DFT results

Calculations on ZrO2:(Y,Ta) in the polar Pca2₁ phase, on 3.12% and 3.12% of cation sites respectively (stress-free, one quasi-random Zr30YTaO64 cell) with hybrid DFT (HSE06) (remark: not checked against measurements) yield a calculated band gap (counting any defect levels) of 5.31 eV. With scalar-relativistic LDA, we obtain for a pair of neutral He and Rb atoms in vacuum (lowest electronic state found, relative to the separate atoms) (remark: not checked against measurements) an interaction energy (2.2 Å apart) of 0.350 eV, an interaction energy (2.4 Å apart) of 0.190 eV, an interaction energy (2.6 Å apart) of 0.115 eV, an interaction energy (2.8 Å apart) of 0.077 eV, an interaction energy (3 Å apart) of 0.054 eV and an interaction energy (3.25 Å apart) of 0.035 eV. With r2SCAN+rVV10//rev-vdW-DF2, we obtain for the reaction HI* → H* + I* on Ru(0001) precovered with 5.9 I per nm² (1.02 nm² cell) (remark: the same calculation in rev-vdW-DF2 missed its lab check on clean surfaces' barriers; the saddle is mainly another motion than the bond's breaking) an activation barrier from the adsorbed reactant of 0.21 eV and a reverse activation barrier from the separately adsorbed products of 1.40 eV. With r2SCAN+rVV10, we obtain for a c-HfO2 (111) slab in vacuum (Fm-3m, 5 cation layers) (in-plane lattice relaxed, with areas as cut, bare, held to its symmetry) (remark: not checked against measurements; keeps its phase only while its symmetry is held) an effective coordination number in cation layer 1 (counted from the surface, mean of both faces) of 7.0, an effective coordination number in cation layer 2 (counted from the surface, mean of both faces) of 8.0 and an effective coordination number in cation layer 3 (counted from the surface, mean of both faces) of 7.9. Calculations on an O atom (bonded to 2 In and 1 Ga; 3.10 Å from the defect) at interstitial H (charge -1; as H on metal; nearest metals In at 1.8 Å, Ga at 2.3 Å, Ga at 2.9 Å, In at 3.0 Å and Ga at 3.2 Å) in amorphous In-Ga oxide (In:Ga = 1:1) with HSE06 on r2SCAN geometries (remark: such values missed their lab check; a learned potential made the glass; usually not the lowest form at this charge) yield a quadrupole coupling C_Q of ¹⁷O of 5.00 MHz. With ωB97M-V//r2SCAN+rVV10, we obtain for adsorbed S atom on amorphous Al2O3 (7.2 OH/nm²) (coverage 0.90 per nm²) (remark: not checked against measurements; one small patch, and a learned potential made the glass; the surface is metastable, as it has a lower form; at best metastable, as a reacted form is lower in r2SCAN+rVV10) an adsorption energy (negative if bound) of -1.54 eV. With r2SCAN+rVV10//rev-vdW-DF2, we obtain for the reaction N2H4* → 2 NH2* on Mo(110) precovered with 1.7 (Cp) per nm² (1.75 nm² cell) (remark: not checked against measurements) a reaction energy (each species adsorbed separately) of -2.95 eV. With HSE06 + Boltzmann transport with a constant relaxation time, we obtain for LuCuSn (space group P63/mmc) (r2SCAN structure) (remark: the same calculation in r2SCAN missed its lab check on Hall coefficients for a constant mean free path; the mean Hall coefficient's sign depends on the scattering that is assumed) an ordinary weak-field Hall coefficient at 295 K (negative if electron-like) (field along a) of 2.44 ×10⁻¹⁰ m³/C, an ordinary weak-field Hall coefficient at 295 K (negative if electron-like) (field along c) of 4.20 ×10⁻¹⁰ m³/C and an ordinary weak-field Hall coefficient at 295 K (negative if electron-like) (averaged over directions) of 3.03 ×10⁻¹⁰ m³/C. Calculations on an O atom (bonded to 1 In and 2 Ga at 1.85 to 2.19 Å) in amorphous InGaZnO4 of low density (5.53 g/cm³) (defect-free, quenched sample 1) with r2SCAN with semicore states (remark: such values missed their lab check; a learned potential made the glass) yield a quadrupole coupling C_Q of ¹⁷O of 6.95 MHz. Calculations on the gas-phase ion-pair formation e⁻ + SiF3(OSiMe3) → SiF2(OSiMe3)⁺ (rearranged) + F⁻ + e⁻ with ωB97M-V//ωB97X-D3(BJ) (remark: not checked against measurements) yield a thermochemical threshold energy at 0 K of 9.54 eV. Calculations on a Ge3≡Ge• dangling bond near the GeO2/Ge(001) interface (1.5 Å into the Ge from interface 2, total charge 0, reaction: Ge• + HF → Ge-F + H) with hybrid DFT (HSE06) (remark: one path at one site in one model; the released atom ends up bonded, not free; more than one step, with one saddle converged; the reactants have a lower arrangement; not checked against measurements) yield a forward barrier of 1.27 eV. Calculations on the aqueous cleavage of the Si-N bond of Si(CH3)(NH2)2-NHSiH3 (a cluster model of SiCN) by F⁻ (3 further explicit waters, etchant at 1 mol/L, associative path) with DLPNO-CCSD(T)/CBS//B3LYP-D4 plus ωB97M-V/SMD solvation (remark: this method missed its lab check; the change with temperature is unreliable; ωB97M-V's Si-N barriers are far below those from measured etch rates) yield a log10 of the Eyring rate per bond in s⁻¹ (80 °C, 1 mol/L of etchant) of -3.1. Calculations on Ba-alloyed SrTiO3 perovskite with 3 Ba on the Sr sublattice per 4 formula units (lowest arrangement found, (111) film at 0% biaxial strain, space group Pm, pseudocubic axes a ≤ b ≤ c, single domain at 0 K and fixed strain) with DFT-PBEsol (remark: the same calculation in r2SCAN+rVV10 missed its lab check; for one orientation of the dopants; the cell is polar, so this may be a frozen ferroelectric's response; omits the quantum motion that keeps real SrTiO3 non-polar) yield a lowest principal static permittivity of 44.6, a middle principal static permittivity of 85.3 and a highest principal static permittivity of 107. Calculations on the reaction EtOH → OEt* + H* (by O-H scission, opening one of the surface's Si-Si bonds; EtOH = ethanol) on H/Si(100)-(2×1) at one H per dimer atom (1.18 nm² cell) with r2SCAN+rVV10 (remark: this method missed its lab check on barriers) yield an activation barrier (from the adsorbed state) of 1.15 eV and a transition-state energy (relative to the separated reactants) of 0.82 eV. With ωB97M-V//ωB97X-D3(BJ), we obtain for gaseous AsBr3 (name: arsenic tribromide) a change in the cation's energy on relaxing from the neutral's geometry of -0.37 eV and a change in the anion's energy on relaxing from the neutral's geometry of -1.34 eV. Calculations on a surface Si atom (bonded to 4 Co and Si, and to Ti of the adsorbate; 1.5 Å below the adsorbate-free surface's top heavy atom) beside reacted TiCl4 (split into Cl3Ti (on Co and Si) and Cl (on Co and Si)) on clean CoSi2(111) surface with Si–Co–Si trilayer termination (coverage 0.91 per nm²) with r2SCAN+rVV10 (remark: other products may be lower) yield a shortest bond length Si-Co of 2.25 Å, a longest bond length Si-Co of 2.32 Å, a bond length Si-Si of 2.55 Å and a bond length Si-Ti (to the adsorbate) of 2.82 Å. With ωB97M-V/C-PCM//B3LYP-D4, we obtain for Si–N bond cleavage in SiH(NH2)2–NHSiH3 (cluster model of H-rich nitride or polysilazane) by HF in aqueous solution (3 further explicit waters, etchant at 1 mol/L, associative path) (remark: this method missed its lab check; in ωB97M-V/SMD it lies below a neighboring minimum, so is no barrier from that side) a Gibbs energy of the second transition state relative to the separated reactants (H transfer, 25 °C) of -3.5 kJ/mol and a Gibbs energy of the fourth transition state relative to the separated reactants (H transfer, 25 °C) of -20.4 kJ/mol. Calculations on MoO2Cl2 adsorbed on a full inhibitor layer of pyrrole (bound by pyrrole → C4H4N* + ½ H2; 3.9 per nm²) on bare TiN(100) (1.78 nm² cell, gas at 10 Pa) with transition-state theory on r2SCAN+rVV10 (remark: not checked against measurements; the inhibitors move aside, over an unknown barrier; with estimated vibrations) yield a log10 of the equilibrium fractional coverage by the intact molecule, ignoring reactions (400 °C) of 0.0. With PBEsol + Kubo-Greenwood, we obtain for a random distribution of F on the Ir sublattice of AlIr (space group Pm-3m) (2.8 per 100 lattice sites, or 6% of the Ir sites, atoms at rest, averaged over directions) (remark: not checked against measurements; spin-orbit coupling, which is left out, would probably raise it; many defects may have changed form on relaxing) a residual resistivity of 58.2 μΩ cm and a residual resistivity per defect concentration of 21 μΩ cm per % of sites. With r2SCAN+rVV10//rev-vdW-DF2, we obtain for the reaction P2* → 2 P* on Si-terminated NbSi2(10-12) (remark: the same calculation in rev-vdW-DF2 missed its lab check; the surface itself rearranges) an activation barrier from the adsorbed reactant of 0.87 eV. With DFT (r2SCAN), we obtain for (La, Sc)-codoped Hf0.5Zr0.5O2 in the antipolar Pbca structure (6.25% and 6.25% cation substitution, respectively, with compensating vacancies at 3.12% of O sites) (stress-free, one quasi-random Hf14Zr14La2Sc2O62 cell) (remark: not checked against measurements) a shortest edge of the pseudocubic cell of 5.045 Å, a middle edge of the pseudocubic cell of 5.133 Å and a longest edge of the pseudocubic cell of 5.271 Å. Calculations on gaseous HNO (name: nitroxyl) with ωB97M-V//ωB97X-D3(BJ) yield a ground-state spin multiplicity of 1. Calculations on the reaction Hf(C2H5)* + F* + Zn(C2H5)2(g) → Hf(C2H5)2* + ZnF(C2H5)(g) at a top Hf atom (originally bonded to already come out onto the surface, 6.3 Å from its site, and has 6 F) on fluorine-terminated m-HfO2(-111) with a F surface density of 18.3 nm⁻² (in a rebuilt form of the surface, 1.31 nm² cell) with rev-vdW-DF2//r2SCAN+rVV10 (remark: not checked against measurements; the surface has many rebuilt forms, and lower ones may exist; the surface is metastable, as it has a lower form) yield a reaction energy of the ligand's uptake of 1.19 eV. Calculations on substitutional palladium in diamond (C) (charge +1, 1 unpaired electron, no free-carrier scattering, 1e20 defects/cm³, 300 K, relaxation-time approximation) with r2SCAN + T-matrix and Boltzmann transport (remark: this method missed its lab check on dopants that give free carriers; leaves out scattering by the defect's spin or reorientation; rough, as its spin state depends on the k-points) yield a phonon frequency (below which 50% of the heat is carried) of 13 THz and a phonon mean free path (below which 50% of the heat is carried) of 110 nm.